We ran rev-vdW-DF2//r²SCAN+rVV10 on RuCp2 adsorbed on bare monoclinic WO3(001) (coverage 0.92 per nm², intact) (remark: not checked against measurements; the gap nearly closes, so it's sensitive to the cell and method) and found that its energy of adsorption, negative when adsorption is favorable is -0.75 eV.
When H2O adsorbed on Ru/Si-terminated CsCl-type RuSi(110) is calculated with optB88-vdW//rev-vdW-DF2 (remark: the same calculation in rev-vdW-DF2 missed its lab check), the Ead (negative = bound) is -0.43 eV.
When thiophene adsorbed on Si(100)-(2×1), with one OH and one H on each dimer, and every OH on the same side of the row (associative (non-dissociative) adsorption at 0.85 nm⁻²) is calculated with RPBE-D3//r²SCAN+rVV10 (remark: not checked against measurements), the energy of adsorption, negative when adsorption is favorable is -0.42 eV.
We ran rev-vdW-DF2 on cyclo[C(CH2CH3)CH2CH2CH2CH] on the Ni termination of δ-Ni2Si(100) (cell axes b < a < c) (remark: this method missed its lab check) and found that its Ead (negative = bound) is -1.64 eV and its ΔE_form (ref. CH4(g) and H2(g)) is 4.24 eV.
We ran RPA+rSE@PBEsol//r²SCAN+rVV10 on aniline adsorbed on α-cristobalite SiO2(101) with 4.9 single silanols per nm² (associative (non-dissociative) adsorption at 0.61 nm⁻²) (remark: the same calculation in CCSD(T)-corrected RPA+rSE missed its lab check) and found that its energy of adsorption, negative when adsorption is favorable is -0.80 eV.
We ran HSE06-D3//r²SCAN+rVV10 on MgCp2 adsorbed on hydroxylated monoclinic HfO2(-111), with 2.3 terminal OH, 2.3 bridging OH and 2.3 H2O per nm² (associative (non-dissociative) adsorption at 0.76 nm⁻²) (remark: not checked against measurements; partly dissociated, with a bond stretched by over 18%; a bond of the surface opens) and found that its energy of adsorption, negative when adsorption is favorable is -1.60 eV.
When HCOOH adsorbed on Rh(111) precovered with 3.0 CH2CHCH2 per nm² (1.01 nm² cell) is calculated with rev-vdW-DF2 (remark: this method missed its lab check on clean surfaces), the Ead (negative = bound) is -0.53 eV.
We ran RPBE on H2O on an otherwise clean Pt(111) surface (associative (non-dissociative) adsorption at 0.94 nm⁻²) (remark: the same calculation in r2SCAN+rVV10 missed its lab check) and found that its energy of adsorption, negative when adsorption is favorable is -0.05 eV.
We ran RPBE on F* on clean Ru(10-10) (1.09 adsorbates per nm²) (remark: the same calculation in r2SCAN+rVV10 missed its lab check) and found that its energy of adsorption, negative when adsorption is favorable is -4.06 eV and its adsorption energy using one-half the total energy of free F2 as the zero is -3.07 eV.
When SiH3F on Mo(110) is calculated with r²SCAN+rVV10//rev-vdW-DF2 (remark: the same calculation in rev-vdW-DF2 missed its lab check), the Ead (negative = bound) is -2.85 eV and the formation energy w.r.t. HF(g) + SiH4(g) + H2(g) is -4.00 eV.
We ran RPBE//rev-vdW-DF2 on chd adsorbed on N/Ti-terminated TiN(100) (chd: 1,3-cyclohexadiene) (remark: the same calculation in rev-vdW-DF2 missed its lab check) and found that its Ead (negative = bound) is 0.51 eV and its ΔE_form (ref. CH4(g) and H2(g)) is 7.77 eV.
When acetylacetone (enol) adsorbed on bare anatase TiO2(101) (coverage 0.86 per nm², intact) is calculated with HSE06-D3//r²SCAN+rVV10, the energy of adsorption, negative when adsorption is favorable is -1.33 eV.